{"compound": "La3NiAl5", "space_group": "P31m", "system": "Ge substituting for Al (9-fold site), 1 in 15", "method": "DFT (PBEsol)", "substitution energy [eV]": -1.1}
{"compound": "calcium nitride hydride (Ca2NH)", "space_group": "Fd-3m", "system": "neutral point defect H_i, 32-atom supercell", "method": "r²SCAN+D3(BJ)", "remark": "doubtful", "net spin moment of the cell [μB]": 0.186, "largest spin moment on one atom [μB]": 0.036}
{"compound": "Ga2Mg6Sr", "space_group": "P4/mmm", "method": "DFT (r2SCAN)", "lattice constant a [Å]": 4.546, "lattice constant c [Å]": 10.22}
{"compound": "LaO6RuSb", "space_group": "P312", "system": "point defect Cr_Ru, 1-in-6 replacement", "method": "DFT (PBEsol)", "substitution energy [eV]": -2.7}